Calculated properties

Task: estimate the HSE06-D3(BJ)//r2SCAN+rVV10 result for the etch step (*O)3Si(OH) + HBr(g) → (*O)3SiBr + H2O(g) (HBr replacing OH) on α-cristobalite SiO2(101) with a single-silanol density of 4.9 × 10^14 cm⁻² (surface unit cell of 1.63 nm²) (remark: r2SCAN+rVV10 missed its lab check on barriers).
Answer: activation barrier (from the adsorbed state) 1.00 eV, transition-state energy (relative to the separated reactants) 0.57 eV and reverse barrier (from the adsorbed products) 0.94 eV

Task: estimate the HSE06-D3(BJ)//r2SCAN+rVV10 result for the etch step (*N)2(*NH)SiF + H2S(g) → (*N)2SiF(SH)···*NH2 (H2S adding across the Si-N back bond (to *NH)) on (0001) face of beta-Si3N4 carrying 6.0 NH2 and 6.0 NH groups per square nanometer (1.50 nm² supercell) (remark: r2SCAN+rVV10 missed its lab check on barriers).
Answer: activation barrier (from the adsorbed state) 1.34 eV, transition-state energy (relative to the separated reactants) 1.01 eV, reverse barrier (from an intermediate) 0.73 eV and overall barrier (largest rise from any state to a later one) 1.34 eV

Q: What does HSE06-D3(BJ)//r2SCAN+rVV10 give for the etch step (*Si)GeI3 + HCl(g) → *SiH + GeI3Cl(g) (HCl breaking the last Ge-Si back bond) on Si(111), with one H on each top Si atom (1.15 nm² cell) (remark: r2SCAN+rVV10 missed its lab check on barriers; a lower path may exist)?
A: The activation barrier (from the adsorbed state) is 2.66 eV, the transition-state energy (relative to the separated reactants) is 2.37 eV, the reverse barrier (from the adsorbed products) is 2.25 eV and the overall barrier (largest rise from any state to a later one, desorption included) is 2.66 eV.

Q: What does HSE06-D3(BJ)//r2SCAN+rVV10 with a ωB97M-V cluster correction give for the reaction GeH3SiH3(g) + H* → GeH3* + SiH4(g) (exchange with a surface group; the molecule's Ge atom gives one of its own H atoms to the leaving group, and takes the surface's) at a surface Ge atom next to Ge on hydrogen-terminated Si(001)-2×1 surface (2.36 nm² surface cell) (remark: not checked against measurements)?
A: The activation barrier (from the adsorbed state) is 1.74 eV, the transition-state energy (relative to the separated reactants) is 1.24 eV, the reverse barrier (from the adsorbed products) is 1.95 eV and the overall barrier (largest rise from any state to a later one, desorption included) is 1.74 eV.